First-principles data

compound  space group  case  functional  result
CoPt2Ni2Si4(11-20) surface  No. 156  3.9 Å film  BEEF-vdW  work function φ 4.96 eV
NbMo2Al8  No. 12  -  r2SCAN meta-GGA  closest atom–atom distance 2.580 Å
ordered Mg0.4Cd0.6Te(100) surface  No. 119  6.9 Å film  PBEsol+D3(BJ)  ionization potential (IP) 5.31 eV
Ba2GeO2Te2  No. 11  -  HSE06 hybrid DFT  theoretical band gap Eg 1.50 eV
BaAlGaB2O7  R3  -  r2SCAN meta-GGA  E_form -2.83 eV atom⁻¹
La3Pd5Si  No. 12  -  WC  near-Fermi-level density of states (DOS, window half-width ≈ 0.4 eV) 0.529 states/eV per atom
NiCuTe  No. 129  -  r2SCAN meta-GGA  near-Fermi-level density of states (DOS, window half-width ≈ 0.2 eV) 0.472 states/eV per atom
MnSn  No. 191  -  HSE06 hybrid DFT  net magnetization 1.80 μB per atom